Simulation summary

crystal  space group  functional  N(E) within ~0.4 eV of E_F [states/eV per atom]
BaSr3In4P4  I4mm  optB88-vdW  0.295